| Crystal | Symmetry | Case | Functional | Remark | Result |
|---|---|---|---|---|---|
| 4H-SiC | P63mc | Be on Si's site next to F on C's site, 4H polytype, charge 0, spin 1/2, on the hexagonal site of Si and the quasi-cubic site of C, about C1 symmetry | DD-PBE0 on HSE06 geometries | this charge is never the stable one | summed spin population Σρ(Be) 0.02 electrons; summed spin population Σρ(C) 0.20 electrons; summed spin population Σρ(F) 0.11 electrons; summed spin population Σρ(Si) 0.66 electrons |
| α-gallium(III) nitride | - | complex formed by beryllium at the gallium position and indium at the gallium position (Be_Ga–In_Ga), q = 0, S = 1/2, approximately C1 symmetry | r2SCAN on HSE06 geometries | - | summed spin population Σρ(Be) 0.00 electrons; summed spin population Σρ(Ga) -0.02 electrons; summed spin population Σρ(In) 0.00 electrons; summed spin population Σρ(N) 1.02 electrons |
| monoclinic gallia | - | complex formed by beryllium at the gallium position and sulfur at the oxygen position (Be_Ga–S_O), q = 0, S = 1/2, Ga site (4 O neighbors, d_avg = 1.84 Å) and O site (3 Ga neighbors, d_avg = 1.91 Å), near-Cs symmetry | HSE | this charge is never the stable one | summed spin population Σρ(Be) 0.01 electrons; summed spin population Σρ(Ga) 0.00 electrons; summed spin population Σρ(O) 0.26 electrons; summed spin population Σρ(S) 0.74 electrons |